Pb₃SiGe₄ (No. 215) was studied in PBEsol, where its formation energy per atom equals 0.25 eV atom⁻¹.
SiGe₂N₄ (No. 74) was studied in PBEsol, where its formation energy per atom equals -0.46 eV atom⁻¹.
Hf2TeSO10 (Pmc21) was studied in r²SCAN (remark: doubtful: it includes the strain energy of another functional's geometry), where its formation energy per atom equals -2.25 eV atom⁻¹.
Mn₃Ir (No. 194) was studied in PBEsol, where its formation energy per atom equals -0.20 eV atom⁻¹.
Within SevenNet-l3i5 (machine-learned potential), TaWCo6 (P-6m2) is found to have a formation energy per atom of -0.23 eV atom⁻¹.
Within PBEsol, ordered Cd₀.₅Hg₀.₅S₀.₅Te₀.₅ (No. 160) is found to have a formation energy per atom of -0.29 eV atom⁻¹.
Ba₂FeTaO₆ (No. 123) was studied in PBE, where its formation energy per atom equals -2.59 eV atom⁻¹.
A 2D sheet of W₂MoS₄Se₂ (No. 8) (1-layer-thick film) was studied in PBE (remark: doubtful: it includes the strain energy of another functional's geometry), where its formation energy per atom equals -0.78 eV atom⁻¹.
ordered YBiSe₁.₅Te₁.₅ (No. 8) was studied in r2SCAN+rVV10 (remark: doubtful: it includes the strain energy of another functional's geometry), where its formation energy per atom equals -1.17 eV atom⁻¹.
MoSi2-type Ti₂Pd was studied in PBE, where its formation energy per atom equals -0.44 eV atom⁻¹.
Within SevenNet-l3i5 (machine-learned potential), InSc₃O₆ (No. 146) is found to have a formation energy per atom of -3.02 eV atom⁻¹.
TiRuV₄W₂O₂₀ (No. 6) was studied in PBE, where its formation energy per atom equals -2.09 eV atom⁻¹.
WTiC₂ (No. 187) was studied in PBEsol, where its formation energy per atom equals -0.39 eV atom⁻¹.
ordered NaTa₀.₅Nb₀.₅O₃ (No. 146) was studied in PBE, where its formation energy per atom equals -2.60 eV atom⁻¹.
Within PBE, YSc2AlN4 (C2/m) is found to have a formation energy per atom of -1.53 eV atom⁻¹.
ordered K₂AgAs₀.₅P₀.₅ (No. 38) was studied in PBE+D3(BJ) (remark: doubtful: it includes the strain energy of another functional's geometry), where its formation energy per atom equals -0.37 eV atom⁻¹.